DFT results

Crystal, Symmetry, System, Theory, Remark, Mean outward relaxation of the nearest neighbours around the defect [Å], Largest displacement magnitude among host-lattice atoms [Å]
tetragonal strontium iron arsenide, I4/mmm, "neutral As antisite on the Fe site (As_{Fe}), 25-atom simulation cell", PBE, doubtful, 0.321, 0.333
monoclinic TiSn3S7Se, Cm, "neutral Sn-site vacancy (V_{Sn}) (next to 6 S), 24-atom simulation cell", r2SCAN, -, -0.163, 0.949
ilmenite sodium metaniobate, -, "neutral Nb-site vacancy (V_{Nb}), 40-atom simulation cell", PBEsol, -, 0.376, 0.585
NbWC2, P-6m2, "neutral W vacancy, 32-atom cell", r2SCAN, -, 0.013, 0.141
cubic MnFePd6, Fm-3m, "neutral Pd antisite on the Mn site (Pd_{Mn}), 32-atom simulation cell", PBE, -, 0.019, 0.019
W2Mo2S7Se, P3m1, "neutral S vacancy (site 2 of 7), 36-atom cell", r2SCAN+D3(BJ), -, -0.007, 0.079
hexagonal CaMg2, P63/mmc, "neutral Mg antisite on the Ca site (Mg_{Ca}), 36-atom simulation cell", r2SCAN, -, -0.034, 0.077
ferroelectric orthorhombic zirconium(IV) oxide, -, "neutral O-site vacancy (V_{O}) (3-fold site), 24-atom simulation cell", PBEsol, -, 0.019, 0.080